First-principles data

Task: estimate the HSE06 ΔSCF on r2SCAN geometries result for a Te-on-O substitution in monoclinic ZrO₂ (No. 14) (charge 0, on the O site with 3 Zr at 2.05 to 2.16 Å, atom: Zr with 7 O at 2.04 to 2.37 Å and 1 Te at 3.37 Å, 3.4 Å from the defect) (remark: such values missed their lab check, which had only other elements).
Answer: core-level Zr 3d binding-energy shift (relative to the perfect crystal) 0.16 eV

Q: What does r2SCAN ΔSCF give for a C-on-O substitution in HfZrO₄ (No. 7) (polar orthorhombic phase, Hf and Zr in alternate (001) planes, charge -2, on the O site with 2 Hf at 2.12 to 2.24 Å and 2 Zr at 2.15 to 2.26 Å, atom: Zr with 1 C at 2.10 Å and 6 O at 2.11 to 2.32 Å, 2.1 Å from the defect) (remark: such values missed their lab check, which had only other elements)?
A: The core-level Zr 3d binding-energy shift (relative to the perfect crystal) is -1.63 eV, the initial-state part of the Zr 3d shift (relative to the perfect crystal) is -1.22 eV and the final-state (screening) part of the Zr 3d shift (relative to the perfect crystal) is -0.41 eV.

Task: estimate the PBEsol ΔSCF on HSE06 geometries result for a Zr atom (bonded to 5 O at 1.88 to 2.22 Å; 1.3 Å into the monoclinic ZrO2 from the interface) in a stack of (001)-oriented monoclinic ZrO₂ on amorphous SiO₂ (remark: atoms' shifts narrowly missed their lab check; one small model of the interface).
Answer: core-level Zr 3d binding-energy shift (relative to the mean line inside the monoclinic ZrO2) -0.08 eV, initial-state part of the Zr 3d shift (relative to the mean line inside the monoclinic ZrO2) -0.27 eV and final-state (screening) part of the Zr 3d shift (relative to the mean line inside the monoclinic ZrO2) 0.19 eV

Q: What does r2SCAN ΔSCF on HSE06 geometries give for a Zr atom (bonded to 5 O at 1.97 to 2.29 Å; 2.1 Å from the defect's centre; 0.4 Å into the amorphous ZrO2 from the interface) at an O vacancy (charge 0; 0.3 Å into the amorphous Al2O3 from the interface) in a stack of a-ZrO₂ on a-Al₂O₃ (remark: atoms' shifts narrowly missed their lab check; one small model of the interface)?
A: The core-level Zr 3d binding-energy shift (relative to the mean line inside the amorphous ZrO2 without the defect) is -0.85 eV.

Task: estimate the PBEsol ΔSCF on r2SCAN geometries result for a Zr atom (bonded to 6 O at 2.04 to 2.45 Å and 1 Pt at 2.81 Å; 2.8 Å into the amorphous ZrO2 from the electrode's outer plane) in a stack of a-ZrO₂ between platinum (111) contacts (remark: atoms' shifts narrowly missed their lab check; one small model of the interface; the shift's zero is unsure by a few tenths of an eV).
Answer: core-level Zr 3d binding-energy shift (relative to the mean line 3 to 5.5 Å from the metal in the amorphous ZrO2) 0.02 eV, initial-state part of the Zr 3d shift (relative to the mean line 3 to 5.5 Å from the metal in the amorphous ZrO2) 0.52 eV and final-state (screening) part of the Zr 3d shift (relative to the mean line 3 to 5.5 Å from the metal in the amorphous ZrO2) -0.50 eV

Task: estimate the r2SCAN ΔSCF result for a Zr-on-Si substitution complexed with a C-on-Si substitution in quartz (SiO₂) (No. 154) (charge 0, atom: Zr with 4 O at 1.93 to 1.97 Å, part of the defect) (remark: such values missed their lab check, which had only other elements).
Answer: core-level Zr 3d binding-energy shift (relative to Zr on Si's site at charge 0) 0.18 eV, initial-state part of the Zr 3d shift (relative to Zr on Si's site at charge 0) 0.24 eV and final-state (screening) part of the Zr 3d shift (relative to Zr on Si's site at charge 0) -0.06 eV

Q: What does HSE06 ΔSCF give for a Zr atom (bonded to 7 O at 1.96 to 2.41 Å; 0.3 Å into the amorphous SiO2 from the SiO2/ZrO2 interface nearest the channel's lower face) in a stack of ZrO₂/SiO₂/Si(001) (remark: atoms' shifts narrowly missed their lab check; one small model of the interface; a final state kept from drawing electrons into an empty level; includes this model's interface dipole)?
A: The core-level Zr 3d binding-energy shift (relative to the mean line inside the amorphous ZrO2) is 0.12 eV.

Task: estimate the HSE06 ΔSCF result for a Zr atom (bonded to 7 O at 2.03 to 2.50 Å; 3.0 Å from the defect's centre; 3.6 Å into the orthorhombic Hf0.5Zr0.5O2 from the interface) at interstitial H (charge +1; 4.0 Å into the orthorhombic Hf0.5Zr0.5O2 from the interface) in a stack of orthorhombic Hf0.5Zr0.5O2(100) on amorphous SiO2 (remark: atoms' shifts narrowly missed their lab check; one small model of the interface; the alloy is an ordered stand-in).
Answer: core-level Zr 3d binding-energy shift (relative to the mean line inside the orthorhombic Hf0.5Zr0.5O2 without the defect) 0.08 eV